Task: estimate the r2SCAN+U result for Y4Ni3MnO12 (space group P-1).
Answer: E_form -2.7 eV atom⁻¹

Task: estimate the r²SCAN result for Y8Ni2Ru (space group C2/m).
Answer: E_form -0.2 eV atom⁻¹

Task: estimate the r²SCAN result for Hf4FeSi (space group P4/mcc).
Answer: E_form -0.4 eV atom⁻¹

Task: estimate the r2SCAN+U result for AlVWO6 (space group P-31c).
Answer: E_form -2.6 eV atom⁻¹